crystal	space group	theory	ΔH_f [eV atom⁻¹]
BaAuCdGe2 (barium gold cadmium germanide)	I-4m2, No. 119	SevenNet-0 (machine-learned potential)	-0.47